Computed values

Q: What does hybrid DFT (HSE06) give for Cu incorporated on the Ti sublattice in anatase TiO$_{2}$ (charge 0, spin 3/2, about C2v symmetry, nucleus: O with 2 Ti at 1.88 to 1.96 Å and 1 Cu at 1.96 Å, 1.96 Å from the atom with the most spin, mean of 2 alike) (remark: a lower, rearranged state exists)?
A: The ¹⁷O Fermi contact term is -23.8 MHz, the electron–nuclear dipolar coupling constant T for ¹⁷O (A∥ = A$_{iso}$ + 2T) is -7.28 MHz, the C$_{Q}$(¹⁷O) is -3.80 MHz, the asymmetry parameter of the electric-field-gradient (EFG) tensor is 0.27, the integrated spin magnetization in the atom's Voronoi volume is 0.128 electrons and the s-orbital spin population in the atom's PAW sphere is 0.009 electrons.

Task: estimate the RPBE on rescaled rev-vdW-DF2 geometries result for Sn replacing one Rh atom at a depth of 0.8 Å in Si-terminated RhSi(011) (MnP structure) (unit cell with b < a < c, Sn leaves the site during geometry optimization) (remark: the same calculation in rev-vdW-DF2 missed its lab check on pure metals).
Answer: substitution energy E$_{sub}$ (Sn from solid α-Sn, Rh to solid Rh) 1.52 eV

Task: estimate the DD-PBE0 on HSE06 geometries result for vanadium incorporated on the Si sublattice in α-quartz SiO$_{2}$ (charge 0, spin 1/2, about C2 symmetry, nucleus: Si with 4 O at 1.61 to 1.62 Å, 3.14 Å from the atom with the most spin, mean of 2 alike).
Answer: integrated spin magnetization in the atom's Voronoi volume 0.003 electrons

Q: What does hybrid DFT (HSE06) give for Zn incorporated on the Ga sublattice in CuAu-ordered Ga$_{0.5}$Al$_{0.5}$As (atomically ordered alloy)?
A: The d$_{min}$(Zn–As), q = 0 is 2.44 Å, the magnitude of the Zn displacement from its lattice site for defect charge 0 is 0.01 Å, the d$_{min}$(Zn–As), q = -1 is 2.46 Å and the magnitude of the Zn displacement from its lattice site for defect charge -1 is 0.01 Å.

Task: estimate the optB88-vdW//r2SCAN+rVV10 result for the reaction Hf(OtBu)4 → Hf(OtBu)3* + OtBu* (Hf(OtBu)4 = tetrakis(tert-butoxo)hafnium) at a full inhibitor layer of butylphosphonic acid (bound by BuPO3H2 → PC4H10O3* + ½ H2; 5.4 per nm²) on clean W(110) (A = 1.48 nm² per cell) (remark: not checked against measurements; a structure isn't fully relaxed; a surface atom is drawn up, over an unknown barrier; the top may be a constrained point on the way into the layer).
Answer: transition-state energy relative to the separated reactants 8.49 eV and change in transition-state energy due to the inhibitor (inhibited − uninhibited, most favorable site on each) 10.91 eV

Task: estimate the PBEsol ΔSCF on r2SCAN+rVV10 geometries result for a surface O atom (bonded to Ru, and to Si of the adsorbate; 0.9 Å above the adsorbate-free surface's top heavy atom) beside reacted SiH3 (split into SiH2 (on O and Ru) and H (on Ru)) on O-precovered Ru(0001) (0.25 ML, hcp sites, 2×2) (0.99 nm⁻² coverage) (remark: its lab check passed, but had no case like this; other products may be lower).
Answer: O 1s BE (vs. E$_{F}$, one-point calibration to experiment) 529.24 eV

Q: What does hybrid DFT (HSE06) give for an O vacancy with two H inside, in amorphous InGaZnO (cation ratio In:Ga:Zn = 3:1:2) (remark: a learned potential made the glass; not checked against measurements; the RPA puts such levels lower in energy)?
A: The SD of the (+2/0) CTL over sites is 0.20 eV and the standard deviation over sites of the transition level ε(+2/0), including any exothermic hop at each charge is 0.21 eV.

Q: What does ωB97M-V//ωB97X-D3(BJ) give for gaseous CH3CH2PO2OH (remark: not checked against measurements)?
A: The adiabatic ionization potential with rearrangement of the cation is 7.34 eV.

Task: estimate the DFT (r2SCAN) result for La substituting for Ta at the unstable stacking fault for 1/2[1$\bar{1}$1] slip on (110) in Ta (space group Im$\bar{3}$m, No. 229) (remark: not checked against measurements).
Answer: segregation energy at the site closest to the fault plane (negative = bound) -0.456 eV and change in fault energy per 1% of sites, estimated for a dilute random solid solution -11.5 mJ/m²

Task: estimate the ωB97X-D3(BJ) result for gaseous TiF(NMe2) (name: (dimethylamido)fluorotitanium).
Answer: zero-point vibrational energy 2.266 eV

Q: What does ωB97M(2)//PBE0-D3(BJ) give for the gas-phase reaction SnH3Et → SnH4 + C2H4 (remark: not checked against measurements)?
A: The ΔrH(298 K) is 106.0 kJ mol⁻¹.

Q: What does PBEsol on HSE06 geometries give for S incorporated on the O sublattice in baddeleyite-type HfO$_{2}$ (charge -1, spin 1/2, on the O site with 3 Hf at a mean 2.08 Å, about C1 symmetry, nucleus: S with 3 Hf at 2.37 to 2.52 Å and 2 O at 2.66 to 2.70 Å, part of the defect, 2.39 Å from the atom with the most spin) (remark: the isotropic part lacks core polarization)?
A: The ³³S Fermi contact hyperfine coupling is -2.47 MHz and the ³³S anisotropic hf interaction constant b (A$_{parallel}$ = a$_{iso}$ + 2b) is -0.20 MHz.